H in a subsurface interstitial site below the N-terminated (10-11) face of TaN in the ε phase, least strongly bound atom of the H adlayer (9.5 nm⁻², 8 per cell), lowest-energy site at a depth of up to 2.15 Å, other adatoms remaining on the surface
functional: rev-vdW-DF2
largest H-induced displacement of a host atom (all H atoms in the cell combined): 0.13 Å
host-lattice strain energy per cell due to all H atoms: 0.73 eV

subsurface nitrogen occupying an interstitial position in Ti(0001), areal nitrogen concentration 1.9 nm⁻², lowest-energy configuration with the atom 2.15–4.3 Å below the surface
functional: rev-vdW-DF2
remark: magnetic, but relaxed without spin
largest host-lattice atomic displacement u_max: 0.10 Å
strain energy in the host matrix: 0.07 eV

transition state for diffusion of C into the Al-terminated θ-CuAl2(001) surface, C coverage 1.4 atoms/nm², between the most stable surface site and the most stable subsurface site up to 2.15 Å deep
functional: rev-vdW-DF2
remark: the highest saddle may be that of a move along the surface
largest host-lattice atomic displacement u_max: 0.53 Å
strain energy in the host matrix: 0.36 eV

subsurface interstitial F beneath the Mo/Si-terminated tetragonal MoSi2(110) surface, 5 F adatoms per cell (9.3 nm⁻²), the most weakly bound one moved to its preferred site between 2.15 and 4.3 Å deep while the rest remain adsorbed
functional: rev-vdW-DF2
remark: metastable, as a structure with a displaced host atom lies lower
largest F-induced displacement of a host atom (all F atoms in the cell combined): 0.92 Å
host-lattice strain energy per cell due to all F atoms: 2.89 eV

atomic silicon on Pt(111), Si coverage 2.1 atoms/nm², lowest-energy site
functional: rev-vdW-DF2
largest host-lattice atomic displacement u_max: 0.11 Å
strain energy in the host matrix: 0.11 eV

subsurface boron occupying an interstitial position in Nb(110), B in its lowest-energy position at depths up to 2.15 Å, 1.6 atoms nm⁻²
functional: rev-vdW-DF2
largest host-lattice atomic displacement u_max: 0.77 Å
strain energy in the host matrix: 1.20 eV

transition state of phosphorus in-diffusion at the scandium-terminated ScSi(010) surface, axes c < a < b, 1.7 P atoms/nm², between its most stable site on the surface and that 2.15 to 4.3 Å deep
functional: rev-vdW-DF2
remark: run without spin, though it may be magnetic; the saddle leads to a state with a displaced host atom
largest host-lattice atomic displacement u_max: 1.39 Å
strain energy in the host matrix: 2.85 eV

the transition state for diffusion of N into the Si/Ti-terminated C54-TiSi2(131) surface, axes a < b < c, the most weakly bound atom of an adsorbed layer of 9.5 N atoms/nm² (7 per cell), with the others left on the surface, between its most stable site on the surface and that up to 2.15 Å deep
functional: rev-vdW-DF2
remark: the layer reconstructs the surface, and other reconstructions may be lower
largest N-induced displacement of a host atom (all N atoms in the cell combined): 0.97 Å
host-lattice strain energy per cell due to all N atoms: 2.59 eV